Simulation summary

Calculations on B on C's site next to Si on C's site in 4H-SiC (space group P63mc) (4H polytype, charge 0, spin 1/2, on the quasi-cubic site of C and the quasi-cubic site of C, about C1 symmetry, nucleus: Si with 3 C at 1.88 to 1.89 Å and 1 B at 1.98 Å, 1.98 Å from the atom with the most spin) with r²SCAN on HSE06 geometries (remark: the isotropic part lacks core polarization) yield an isotropic ²⁹Si hyperfine parameter A_iso of -75.8 MHz and an axial component b of the ²⁹Si hyperfine tensor (A∥ = a + 2b) of -15.0 MHz.
With DD-PBE0 on HSE06 geometries, we obtain for the Pt-Sn pair (PtSi–SnSi) in Si (charge +1, spin 1/2, about Cs symmetry, nucleus: Si with 4 Si at 2.35 to 2.36 Å, 3.77 Å from the atom with the most spin) (remark: the isotropic part lacks core polarization) an isotropic ²⁹Si hyperfine parameter A_iso of -9.08 MHz and an axial component b of the ²⁹Si hyperfine tensor (A∥ = a + 2b) of -2.74 MHz.
Calculations on La on the Zr site (LaZr) in zircon (ZrSiO4) (charge +1, spin 1, about C1 symmetry, nucleus: Si with 4 O at 1.60 to 1.65 Å, 1.65 Å from the atom with the most spin) with HSE06 (remark: the defect's images may have set the spin's place; the isotropic part lacks core polarization) yield an isotropic ²⁹Si hyperfine parameter A_iso of 12.4 MHz and an axial component b of the ²⁹Si hyperfine tensor (A∥ = a + 2b) of -0.55 MHz.
With DD-PBE0 on HSE06 geometries, we obtain for Co on the Hf site (CoHf) in hafnon (HfSiO4) (charge +1, spin 3, about C1 symmetry, nucleus: Si with 4 O at 1.59 to 1.67 Å, 3.34 Å from the atom with the most spin) (remark: a lower, rearranged state exists; the ground state is unsure; the isotropic part lacks core polarization) an isotropic ²⁹Si hyperfine parameter A_iso of 4.88 MHz and an axial component b of the ²⁹Si hyperfine tensor (A∥ = a + 2b) of -0.26 MHz.
Calculations on the Sc-Si pair (ScHf–SiHf) in orthorhombic HfO2 (space group Pca2_1, no. 29) (charge -2, spin 1/2, about C1 symmetry, nucleus: Si with 3 O at 1.68 to 1.70 Å, part of the defect and with the most spin) with PBEsol on HSE06 geometries (remark: the electron may be partly the host's own; the isotropic part lacks core polarization) yield an isotropic ²⁹Si hyperfine parameter A_iso of -1561 MHz and an axial component b of the ²⁹Si hyperfine tensor (A∥ = a + 2b) of -52.7 MHz.
Calculations on the Sn-vacancy pair (SnGe–VSi) in zinc-blende Si0.5Ge0.5 (space group F-43m, no. 216) (an ordered alloy, charge -1, spin 1/2, about Cs symmetry, nucleus: Si with 4 Ge at 2.39 to 2.41 Å, 2.41 Å from the atom with the most spin, mean of 2 alike) with PBEsol on HSE06 geometries (remark: sensitive to the k-mesh; the isotropic part lacks core polarization) yield an isotropic ²⁹Si hyperfine parameter A_iso of -7.34 MHz and an axial component b of the ²⁹Si hyperfine tensor (A∥ = a + 2b) of -3.83 MHz.
Calculations on Re on the Si site (ReSi) in α-quartz SiO2 (space group P3_221, no. 154) (charge +2, spin 1/2, about C2 symmetry, nucleus: Si with 4 O at 1.58 to 1.72 Å, 3.27 Å from the atom with the most spin, mean of 2 alike) with DD-PBE0 on HSE06 geometries (remark: the isotropic part lacks core polarization) yield an isotropic ²⁹Si hyperfine parameter A_iso of -10.3 MHz and an axial component b of the ²⁹Si hyperfine tensor (A∥ = a + 2b) of -1.44 MHz.
With r²SCAN on HSE06 geometries, we obtain for Si on N's site next to Ti on Si's site in beta-Si3N4 (space group P63/m) (charge +2, spin 3/2, on the N site with 3 Si at a mean 1.74 Å, about Cs symmetry, nucleus: Si with 4 N at 1.73 to 1.75 Å, 4.14 Å from the atom with the most spin, mean of 2 alike) (remark: the ground state is unsure; the isotropic part lacks core polarization) an isotropic ²⁹Si hyperfine parameter A_iso of -7.10 MHz and an axial component b of the ²⁹Si hyperfine tensor (A∥ = a + 2b) of -0.54 MHz.